At the WC level, a (0 0 1) slab of Ru₃Rh₂CoAl₆ in No. 71 (18.8 Å thick film) shows a calculated VBM–CBM gap of 0.00 eV.
According to GGA-PBEsol, Hf2TaSi2 in P4/mbm has a cell volume per atom of 16.8 Å^3/atom.
At the r²SCAN+rVV10 level, a neutral native Sc interstitial (Scᵢ) in NaScPb₂O₆ in No. 146 (30-atom supercell, referenced to the pure elements) (remark: doubtful: it includes the strain energy of another functional's geometry) shows an E_form of -5.99 eV.
According to GGA-PBEsol, Sr2GaTe4 in P21/m has an electronic density of states near the Fermi level (within about 0.4 eV) of 0.097 states/eV per atom.
At the GGA-PBEsol level, RhPt4 in I4/m shows a C33 of 386.4 GPa, a C44 of 107.3 GPa, a ν_VRH of 0.359, a polycrystalline P-wave velocity of 4.546 km s⁻¹, a speed of sound (shear waves, polycrystal) of 2.131 km s⁻¹ and a Debye temperature (elastic) of 291.5 K.
According to GGA-PBEsol, the (110) surface of Sc2TiAs3 in I4/mmm (10.6 Å film) has an electronic density of states near the Fermi level (within about 0.2 eV) of 0.380 states/eV per atom.
At the DFT-LDA level, Fe₃NiGa₁₂ in No. 38 (remark: doubtful: it includes the strain energy of another functional's geometry) shows a mixing energy relative to NiGa₃ and FeGa₃ in the P42/mnm structure of 0.846 meV per atom.
At the r²SCAN level, Sc₃Ru₂NiSn₃ in No. 189 shows an electronic density of states near the Fermi level (within about 0.2 eV) of 0.621 states/eV per atom.
At the PET-OMat-S (machine-learned potential) level, a neutral native Ca interstitial (Caᵢ) in Ca₈PdAu₅ in No. 82 (28-atom supercell, referenced to the pure elements) shows an E_form of 1.11 eV.
According to HSE06+D3(BJ), a two-dimensional (2D) nanosheet of TiSnSe₄ in No. 12 (4-layer) has an electron work function of 6.11 eV.
At the r²SCAN level, YLuF₆ in No. 225 shows a calculated VBM–CBM gap of 6.93 eV.
At the HSE level, the (001) surface of LiCaBi in Pnma (12.6 Å film) shows a calculated min. direct gap of 0.950 eV.
At the HSEsol level, As at the P position (AsP) (site 5 of 6) in GaAl₆NP₆ in No. 8 (substituted fraction x = 1/18) shows a calculated max. energy gap near E_F of 1.459 eV and a calculated E_LUMO − E_HOMO of 1.459 eV.
At the r²SCAN level, ScNiAl₄ in No. 11 shows a formation energy per atom of -0.54 eV/atom.
At the rMS-RPBEl level, a (1 1 0) slab of Ti₃Ir in No. 225 (11.0 Å thick film) shows an electron work function of 4.11 eV.
According to r²SCAN, Ca₅Mg₄Al in No. 123 has a cell volume per atom of 30.0 Å^3/atom.
According to GGA-PBEsol, a (112̄0) slab of Hf₂CSe in No. 160 (6.8 Å thick film) has an electron work function of 3.81 eV.
Experimentally, TiO2 (anatase, I41/amd) has a band gap of 3.3 eV (298 K, stated as direct). According to HISS, ramsdellite TiO2 in Pnma has a calculated max. energy gap near E_F of 4.905 eV and a calculated E_LUMO − E_HOMO of 4.905 eV.
At the r²SCAN level, Sc₄Pb₅Ge₃ in No. 8 shows a cell volume per atom of 23.2 Å^3/atom.
At the GGA-PBEsol level, RhPtGe in F-43m shows an electronic density of states near the Fermi level (within about 0.4 eV) of 0.349 states/eV per atom.
At the r²SCAN level, a neutral W-on-Se antisite (WSe) (site 2 of 3) in WSn₃S₅Se₃ in No. 8 (24-site supercell) shows an electronic density of states near the Fermi level (within about 0.4 eV) of 0.457 states/eV per atom.
According to r²SCAN, the (110) surface of PdHg in P213 (11.0 Å film) has an average nearest-neighbor distance of 2.719 Å, a separation of the film's two opposite outermost atomic planes of 10.21 Å and a closest atom–atom distance of 2.631 Å.
According to TM, Ba at the Sr position (BaSr) (site 1 of 2) in Sr₈Sb₅Te in No. 82 (substituted fraction x = 1/16) (remark: doubtful: it includes the strain energy of another functional's geometry) has a substitution energy E_sub of 0.02 eV.
At the BEEF-vdW level, a (0 1 0) slab of Mg₂La₃Au₃Sn in No. 38 (13.1 Å thick film) shows a calculated VBM–CBM gap of 0.00 eV.